DFT results

When HgCoC$_2$O$_6$ in R$\bar{3}$ is calculated with r²SCAN+U, the mean atoms-in-molecules (AIM) basin volume for Hg is 17.6 Å³, the mean atoms-in-molecules (AIM) basin volume for Co is 9.2 Å³, the mean atoms-in-molecules (AIM) basin volume for C is 3.0 Å³ and the mean atoms-in-molecules (AIM) basin volume for O is 12.4 Å³.
When AlPtNi$_2$ in P4/mmm is calculated with r2SCAN meta-GGA, the volume-specific absorption cross-section σ$_{abs}$/V of a small sphere in H₂O (400–700 nm) is 14 μm²/μm³ and the volume-specific absorption cross-section σ$_{abs}$/V of a small sphere in H₂O (700–1350 nm) is 3.2 μm²/μm³.
When SrAg2V4O12 in P4/nbm is calculated with r2SCAN meta-GGA, the electric field gradient (EFG) V$_{zz}$ at silver nuclei is 4.18 ×10²¹ V/m², the asymmetry parameter η of the Ag EFG tensor is 0.29, the electric field gradient (EFG) V$_{zz}$ at strontium nuclei is 4.14 ×10²¹ V/m², the asymmetry parameter η of the Sr EFG tensor is 0.00, the unsigned quadrupole coupling constant (QCC) of Sr is 30.5 MHz and the highest pure quadrupole resonance frequency of strontium is 5.09 MHz.
We ran r²SCAN+rVV10 on Tl5I5Cl in C2/m and found that its atomic volume is 40.3 Å3/atom.
When Al$_5$AgLa$_6$ in Cmmm is calculated with r2SCAN meta-GGA, the unscreened plasma energy of the conduction electrons is 2.34 eV, the lowest principal unscreened plasma frequency is 2.27 eV, the ħω of the lowest plasmon is 11.74 eV, the LSPR quality factor −ε′/ε″ (λ = 633 nm) is 0.08, the opaque-surface solar absorptance α$_{sol}$ is 40 % and the daylight transmission at 10 nm thickness is 19 %.
We ran r²SCAN+rVV10 on Bi$_2$Na$_2$RbFr$_3$ in P3m1 and found that its atomic volume is 47.5 Å3/atom.
When Ni3Te4 in R-3m is calculated with HSE06 hybrid DFT, the calculated band gap including spin-orbit coupling is 0.00 eV.
When Pt$_2$NiCo in P4/mmm is calculated with r2SCAN meta-GGA, the unsigned quadrupole coupling constant (QCC) of Ni is 7.66 MHz and the highest pure quadrupole resonance frequency of nickel is 3.83 MHz.
When PbRbCsBr$_4$ in I4mm is calculated with r²SCAN+rVV10 shifted to the HSE06 gap, the static index of refraction (electronic only) is 1.88, the ion-clamped dielectric constant is 3.55, the refractive index at 589 nm is 2.00, the static electronic birefringence is 0.067, the birefringence at 589 nm is 0.136 and the Abbe value is 7.6.
When K4NaPa3S8 in R-3m is calculated with r²SCAN+rVV10, the calculated total gap width in the non-metallic spin channel is 3.07 eV.
We ran r2SCAN meta-GGA on Sn$_2$RhSc$_6$ in P$\bar{6}$2m and found that its volume-specific absorption cross-section σ$_{abs}$/V of a small sphere in H₂O (400–700 nm) is 16 μm²/μm³ and its volume-specific absorption cross-section σ$_{abs}$/V of a small sphere in H₂O (700–1350 nm) is 7.6 μm²/μm³.
We ran r²SCAN+U on ZrCoF$_6$ in R$\bar{3}$m and found that its electric field gradient (EFG) V$_{zz}$ at cobalt nuclei is 9.18 ×10²¹ V/m², its asymmetry parameter η of the Co EFG tensor is 0.00, its unsigned quadrupole coupling constant (QCC) of Co is 93.2 MHz, its highest pure quadrupole resonance frequency of cobalt is 20.0 MHz, its electric field gradient (EFG) V$_{zz}$ at zirconium nuclei is 0.157 ×10²¹ V/m² and its asymmetry parameter η of the Zr EFG tensor is 0.06.
When BiCuBaP in P4/nmm is calculated with r²SCAN+rVV10, the d$_{NN}$(Cu–P) is 2.43 angstrom, the Bi–Bi nearest-neighbor distance is 3.04 angstrom and the d$_{NN}$(Ba–Cu) is 3.32 angstrom.
We ran r2SCAN meta-GGA on WNb$_6$Ta in P4/mmm and found that its atomic volume is 17.7 Å3/atom.
When CdCs$_3$H$_5$ in I4/mcm is calculated with r2SCAN meta-GGA, the ΔE$_{hull}$ is 0.0 meV per atom, the cohesive energy (E$_{coh}$) is 1.91 eV per atom and the D$_{calc}$ is 3.85 g/cm3.
When CrP2O7 in C2 is calculated with r²SCAN+U, the mean atoms-in-molecules (AIM) charge on Cr is 2.21 e, the mean atoms-in-molecules (AIM) charge on P is 3.90 e and the mean atoms-in-molecules (AIM) charge on O is -1.43 e.
We ran r2SCAN meta-GGA on Al$_4$PtRh$_2$Ni in R$\bar{3}$m and found that its net magnetic moment μ is 0.00 μB per atom.
When ULi$_2$Cl$_5$ in Pmmn is calculated with r²SCAN+U shifted to the HSE06 gap, the static index of refraction (electronic only) is 1.78, the ion-clamped dielectric constant is 3.17, the refractive index at 589 nm is 1.82, the static electronic birefringence is 0.081, the birefringence at 589 nm is 0.114 and the Abbe value is 20.
We ran r²SCAN+rVV10 on C$_{10}$H$_{12}$N$_2$O$_3$ in P2$_1$ and found that its ΔE$_{hull}$ is 133 meV per atom, its cohesive energy (E$_{coh}$) is 4.90 eV per atom and its D$_{calc}$ is 1.33 g/cm3.
We ran r2SCAN meta-GGA on Y$_3$CSe$_2$ in Fddd and found that its density of electronic states at ε$_F$ is 0.28 per eV per atom.
We ran r2SCAN meta-GGA on PdAs in P63/mmc and found that its mean atoms-in-molecules (AIM) basin volume for Pd is 16.5 Å³ and its mean atoms-in-molecules (AIM) basin volume for As is 18.4 Å³.
When the 121Sb Mössbauer spectrum of Pt$_4$Sb$_3$As in P$\bar{6}$m2 is calculated with r2SCAN meta-GGA, the mean isomer shift δ with respect to InSb is -0.41 mm/s.
When C$_{30}$H$_{16}$CuN$_6$O$_2$ in P$\bar{1}$ is calculated with r²SCAN+rVV10, the electron effective mass along a is 0.68 m_e, the conduction-band effective mass at 8° from the normal to the (001) plane is 4.2 m_e and the conduction-band effective mass 15° off the ac-plane normal is 43 m_e.
When Ga$_9$ZnY$_2$ in P4/mmm is calculated with r2SCAN meta-GGA, the unscreened plasma energy of the conduction electrons is 5.27 eV, the lowest principal unscreened plasma frequency is 4.34 eV, the ħω of the lowest plasmon is 14.04 eV, the LSPR quality factor −ε′/ε″ (λ = 633 nm) is 0.63, the opaque-surface solar absorptance α$_{sol}$ is 23 % and the daylight transmission at 10 nm thickness is 9 %.